Calculations on Na2CaHfTe4 in P2/m with revTPSS yield a hole effective mass m<sub>h</sub>* harmonically averaged over directions of 0.281 mₑ.

Calculations on YInSSe in R3m with PBEsol yield a hole effective mass m<sub>h</sub>* harmonically averaged over directions of 0.266 mₑ, a G<sub>H</sub> of 19.42 GPa, an E<sub>VRH</sub> of 49.79 GPa, a C11 of 68.77 GPa and a C12 of 22.17 GPa.